Computed values

| Compound | Symmetry | System | Method | Remark | Result |
|---|---|---|---|---|---|
| B2NAs | Pmn2_1 | - | PBEsol | - | V/N 9 A^3/atom |
| K2MnCl4Br2 | I4/mmm | +2.4% (001) biaxial strain, out-of-plane dimension fixed | EV93 | - | maximum spin magnetic moment on a single atom 3.028 μ_B |
| VCr2 | Fd-3m | - | LDA | - | enthalpy of formation 0.1 eV atom⁻¹ |
| MgCd3Se4 | Pmm2 | - | LDA | - | computed direct band gap 0.727 eV |
| Ga2AlPAs2 | Cm | - | PET-OMAD-S (machine-learned potential) | - | compression modulus 70 GPa |
| ZrTi3Cu4 | P4mm | - | HISS | - | computed energy gap 0.0 eV |
| 3R-MoS2 | R3m | +3% uniaxial deformation along [0001], cell otherwise fixed | rev-vdW-DF2 | - | computed energy gap 1.0 eV |
| Rh3NiAl4 | P4/mmm | - | MACE-MPA-0 (machine-learned potential) | - | shear modulus (VRH average) 94.68 GPa; VRH Young's modulus 244.0 GPa; elastic stiffness coefficient c11 293.7 GPa; elastic stiffness coefficient c12 140.8 GPa; elastic stiffness coefficient c13 144.1 GPa; elastic stiffness coefficient c33 285.1 GPa |
| Na4CsI5 | Immm | - | HSE06 | without LO-TO splitting | ω_max(Γ) 153 cm-1 |
| CaFe2Al3 | P4/mmm | +2.25% shear, axes [110] and [001] | r2SCAN | - | magnetic moment per atom 0.8 Bohr magnetons per atom |
| Co3AgC | Pm-3m | - | PBEsol | without LO-TO splitting | ω_max(Γ) 555 cm-1 |
| Cd3Zn2S4Te | R3m | - | vdW-DF-cx | - | electron effective mass m* 0.12 m_0 |